GGA-PBEsol gives CaMn2As2 in P4/nmm (remark: not the ground state) a net spin moment of 1.21 Bohr magnetons per atom. SCAN gives β1-Cu3Al in Fm-3m (under uniaxial strain of +1% in the [111] direction, other dimensions fixed) a density of electronic states g(E) within roughly 0.2 eV on either side of the Fermi level of 0.257 states/eV per atom and an average band velocity magnitude at E_F of 12.20 10⁵ m/s. GGA-PBEsol gives PtPdGeSi in Pm a formation enthalpy of -0.59 eV per atom. GLLB-SC predicts that Hf2SnGeO8 in I-4m2 has a calculated minimum direct band gap of 5.920 eV.